Calculated properties

Formula & Space group & Case & Functional & Remark & Result & experimental value \\
\hline
Al$_4$AsSb$_3$ & P$\bar{4}$m2, No. 115 & in the Ga$_4$AsSb$_3$ lattice & DFT (PBE) & - & hole mass (harmonic mean over directions) 0.170 m_e & - \\
Al3NPAs & P3m1 & -1.2% uniaxial strain along [0001] & hybrid DFT (HSE06) & - & theoretical band gap 0.17 eV & - \\
ZrGeSiN4 & Pm & - & MACE-MPA-0 (machine-learned potential) & without LO-TO splitting & highest zone-center phonon frequency 772 cm⁻¹ & - \\
CdHg$_3$Se$_2$Te$_2$ & Pm, No. 6 & (001)-plane biaxial strain: -3.6% & Stillinger-Weber (force field) & - & energy relative to the unstrained cell 19.05 meV/atom; mean in-plane stress, positive in tension -2.701 GPa & - \\
Ti2CGe & P63/mmc & on the lattice of Ti2CSn & DFT (PBE) & - & density of states within about 0.2 eV of the Fermi level 0.509 states/eV per atom & - \\
B2 CoAl & - & - & RPBE & doubtful: it includes the strain energy of another functional's geometry & formation energy -0.56 eV per atom & formation enthalpy = -108.4 kJ/mol (B2) \\
CdFeSSe & Cm & - & SevenNet-l3i5 (machine-learned potential) & doubtful & bulk modulus 56 GPa & - \\
Rb2PbO3 & Cmcm & +0.8% uniaxial strain along [100] & PBE+D3 & - & energy relative to the unstrained cell 0.248 meV/atom; uniaxial stress, positive in tension 0.447 GPa & - \\
La$_2$MgTl & Fm$\bar{3}$m, No. 225 & - & PET-OMat-S (machine-learned potential) & - & volume 31.4 Å³ per atom & - \\
Na$_2$Li$_2$SeTe & P4mm, No. 99 & - & PET-OMat-S (machine-learned potential) & - & shear modulus (Hill average) 16.76 GPa; Young's modulus (Hill average) 41.38 GPa; elastic constant C11 55.18 GPa; elastic constant C12 6.51 GPa; elastic constant C13 16.13 GPa; elastic constant C33 46.00 GPa & - \\
NbSi & Cmmm, No. 65 & - & PET-OMat-S (machine-learned potential) & without LO-TO splitting & highest zone-center phonon frequency 384 cm⁻¹ & - \\
Sn$_3$SiC$_4$ & P$\bar{4}$3m, No. 215 & - & PET-OMat-S (machine-learned potential) & - & Vickers hardness (empirical estimate) 15.15 GPa; longitudinal speed of sound in a polycrystal 6.732 km/s; transverse speed of sound in a polycrystal 4.055 km/s; elastic Debye temperature 544.9 K & - \\
HgInAlTe4 & I-4 & +2.4% uniaxial strain along [110], other dimensions held & DFT (PBEsol) & - & theoretical smallest direct gap 0.894 eV & - \\
MgCo$_3$Ni$_3$Sn$_6$ & Cmm2, No. 35 & (001)-plane biaxial strain: -0.8% & DFT (PBEsol) & - & longest distance from Ni to its first shell of neighbours 2.712 Å; strain normal to the (001) plane 0.443 % & - \\
In$_2$GaAlN$_4$ & Cm, No. 8 & biaxially strained by +2% in the (001) plane, cell otherwise fixed & SevenNet-l3i5 (machine-learned potential) & - & energy relative to the unstrained cell 11.04 meV/atom; mean in-plane stress, positive in tension 6.318 GPa & - \\
marcasite-type RuAs$_2$ & - & +1.5% strain along [010], no Poisson relaxation & DFT (PBEsol) & - & theoretical smallest direct gap 0.787 eV & - \\